Calculated properties

orthorhombic potassium plumbate (K2PbO3) (Cmc21) was studied in DFT-r2SCAN, where its highest longitudinal-optic (LO) polar mode frequency equals 617 cm⁻¹.
Within r2SCAN+U and PBEsol+U, quadruple perovskite DyCu3Fe4O12 (Im-3) is found to have a highest longitudinal-optic (LO) polar mode frequency of 612 cm⁻¹.
Within r2SCAN and r2SCAN+rVV10, orthorhombic Sr2CaP2 (Cmc21) is found to have a highest longitudinal-optic (LO) polar mode frequency of 346 cm⁻¹.
LBO (LiB3O5) (Pna21) was studied in DFT-r2SCAN, where its highest longitudinal-optic (LO) polar mode frequency equals 1568 cm⁻¹.